Computed values

With optB88-vdW//rev-vdW-DF2, we obtain for the reaction N2H4* → NH2NH* + H* on Rh(211) precovered with 2.8 CH2CHCH2 per nm² (1.07 nm² cell) (remark: the same calculation in rev-vdW-DF2 missed its lab check on clean surfaces' barriers; any barrier to entering the layer is left out) an Ea,app (from the gas-phase reactant) of -0.53 eV.
With optB88-vdW//rev-vdW-DF2, we obtain for the reaction MoCl5* → MoCl4* + Cl* on Mo(321) precovered with 5.4 Al per nm² (1.11 nm² cell) (remark: the same calculation in rev-vdW-DF2 missed its lab check on clean surfaces' barriers) an Ea,app (from the gas-phase reactant) of -4.81 eV.
With r2SCAN+rVV10//rev-vdW-DF2, we obtain for the elementary step RuH2(PF3)4* → RuH(PF3)4* + H* on RuAl(100) (Al termination) with CH3 pre-adsorbed at 2.5 per nm² (supercell area of 1.61 nm²) (remark: the same calculation in rev-vdW-DF2 missed its lab check on clean surfaces' barriers; any barrier to entering the layer is left out; only an estimate, as no saddle converged) an Ea,app (from the gas-phase reactant) of -0.54 eV.
With optB88-vdW//rev-vdW-DF2, we obtain for the Al(CH3CH(CH2)CH3)3* → Al(CH3CH(CH2)CH3)2* + CH3CH(CH2)CH3* step on NiAl(110) with mixed Al/Ni termination and a preadsorbed Cl layer of 6.1 atoms nm⁻² (supercell area of 1.64 nm²) (remark: the same calculation in rev-vdW-DF2 missed its lab check on clean surfaces' barriers; the saddle has no imaginary mode on a rigid slab; the layer rearranges into a higher form than its reference, and a lower one may exist; the search may have missed a lower arrangement of the layer; the saddle is mainly another motion than the bond's breaking) an Ea,app (from the gas-phase reactant) of -0.95 eV.
Calculations on adsorbed Ru(acac)2(CO)2 → adsorbed Ru(CH3C(O)CHC(CH2)O)(acac)(CO)2 + adsorbed H on Ru(0001) pre-covered by CH3 at 5.0 nm⁻² (1.59 nm² cell, acac: acetylacetonate) with rev-vdW-DF2 (remark: this method missed its lab check on clean surfaces' barriers; any barrier to entering the layer is left out) yield an Ea,app (from the gas-phase reactant) of -1.36 eV.
Calculations on the reaction Ir(hfac)(CO)2* → Ir(CO)2* + hfac* on Ir(211) precovered with 7.7 CO per nm² (1.82 nm² cell, hfac: hexafluoroacetylacetonate) with r2SCAN+rVV10//rev-vdW-DF2 (remark: the same calculation in rev-vdW-DF2 missed its lab check on clean surfaces' barriers; only an estimate, as no saddle converged) yield an Ea,app (from the gas-phase reactant) of -1.83 eV and a transition-state energy relative to that on the clean surface, both referenced to the gas phase of 2.84 eV.
With optB88-vdW//rev-vdW-DF2, we obtain for the elementary step SiCl4* → SiCl3* + Cl* on NiSi2(111) (Si termination) with PF3 pre-adsorbed at 1.7 per nm² (supercell area of 1.15 nm²) (remark: the same calculation in rev-vdW-DF2 missed its lab check on clean surfaces' barriers; any barrier to entering the layer is left out; only an estimate, as no saddle converged) an Ea,app (from the gas-phase reactant) of -0.16 eV.
Calculations on the splitting of surface-bound Si3H8 into adsorbed SiH3SiHSiH3 and one hydrogen adatom on the silicon-terminated (10-12) face of NbSi2 precovered with 16.9 niobium atoms per square nanometer (supercell area of 1.53 nm²) with rev-vdW-DF2 (remark: this method missed its lab check on clean surfaces' barriers; the surface itself rearranges; the layer rearranges into a lower form than its reference; the layer is metastable; only an estimate, as no saddle converged; a reactant or product has no intact minimum) yield an Ea,app (from the gas-phase reactant) of -2.45 eV and a transition-state energy relative to that on the clean surface, both referenced to the gas phase of -1.12 eV.
Calculations on the reaction Pt(CH3)3(Cp)* → Pt(CH3)3* + (Cp)* on Si-terminated PtSi(011) (axes b < a < c) precovered with 5.7 Cl per nm² (supercell area of 1.58 nm²) with RPBE//rev-vdW-DF2 (remark: the surface itself rearranges; the layer rearranges into a higher form than its reference, and a lower one may exist; DFT didn't follow the whole path) yield an Ea,app (from the gas-phase reactant) of 2.29 eV.
With rev-vdW-DF2, we obtain for the reaction SiI3OC(CH3)(CHC(CH3)(O))* → acac* + SiI3* on Ni/Si-terminated NiSi(010) (axes b < a < c) (acac: acetylacetonate) (remark: this method missed its lab check; it probably has a faster way to split; only an estimate, as no saddle converged) an Ea,app (from the gas-phase reactant) of -2.70 eV.
With r2SCAN+rVV10//rev-vdW-DF2, we obtain for the reaction SiH3N(CH3)2* → N(CH3)2* + SiH3* on Co/Si-terminated CoSi(100) precovered with 3.2 Me-amd per nm² (1.56 nm² cell, Me-amd: N,N'-dimethylacetamidinate) (remark: the same calculation in rev-vdW-DF2 missed its lab check on clean surfaces' barriers; the layer has a lower arrangement that the search missed; the energy of spin polarization is rev-vdW-DF2's; only an estimate, as no saddle converged; the slab's lower magnetic state isn't used) an Ea,app (from the gas-phase reactant) of 1.22 eV.
Calculations on the reaction Al(dmap)I2* → AlI2* + dmap* on Al/Cu-terminated θ-CuAl2(101) (dmap: 1-dimethylamino-2-propoxide) with RPBE//rev-vdW-DF2 (remark: an earlier saddle may be higher) yield an Ea,app (from the gas-phase reactant) of 0.80 eV.
Calculations on the C54-TiSi2(111) surface step SiH2Cl2(a) → SiHCl2(a) + H(a) (Si-terminated, 10.3 CH3/nm² preadsorbed) (supercell area of 1.36 nm²) with r2SCAN+rVV10//rev-vdW-DF2 (remark: the same calculation in rev-vdW-DF2 missed its lab check on clean surfaces' barriers; the layer has a lower arrangement that the search missed; the surface itself rearranges; counts from the reactant's rearranged layer; may include a further rebuilding of the surface; the barrier may be too low, as DFT didn't follow the whole path) yield an Ea,app (from the gas-phase reactant) of 1.65 eV.
With RPBE//rev-vdW-DF2, we obtain for the reaction Co(acac)2* → Co(CH3C(O)CHC(CH2)O)(acac)* + H* on Si-terminated CoSi2(111) precovered with 4.0 CH3 per nm² (1.49 nm² cell, acac: acetylacetonate) (remark: the surface itself rearranges) an Ea,app (from the gas-phase reactant) of 1.91 eV.
With optB88-vdW//rev-vdW-DF2, we obtain for the reaction H2* → 2 H* on Al-terminated γ-TiAl(110) precovered with 13.9 N per nm² (1.37 nm² cell) (remark: the same calculation in rev-vdW-DF2 missed its lab check on clean surfaces' barriers; the layer has a lower arrangement that the search missed; the surface itself rearranges; counts from the reactant's rearranged layer; the top may be too high, as its layer is in a higher form than the reactant's; may include a further rebuilding of the surface; a lower path may have been missed) an Ea,app (from the gas-phase reactant) of 0.33 eV.
With RPBE//rev-vdW-DF2, we obtain for SiH3CH3* → SiH2CH3* + H* on a RuSi(110) slab (CsCl type, Ru/Si-terminated) with a preadsorbed Si coverage of 14.4 nm⁻² (supercell area of 0.97 nm²) an Ea,app (from the gas-phase reactant) of 1.12 eV.
Calculations on SiI3OCH(CH3)2(ads) → SiI2OCH(CH3)2(ads) + I(ads) on Ti5Si3(0001) with mixed Si/Ti termination with optB88-vdW//rev-vdW-DF2 (remark: the same calculation in rev-vdW-DF2 missed its lab check; the program warned about an electronic state; it probably has a faster way to split) yield an Ea,app (from the gas-phase reactant) of -3.29 eV.
With RPBE//rev-vdW-DF2, we obtain for Si2Cl6* → 2 SiCl3* over Br-covered, Si-terminated Mo3Si(110) at an Br density of 5.9 nm⁻² (supercell area of 1.35 nm²) (remark: the layer rearranges into a higher form than its reference, and a lower one may exist; a lower path may have been missed; further bonds break past the saddle) an Ea,app (from the gas-phase reactant) of 4.19 eV.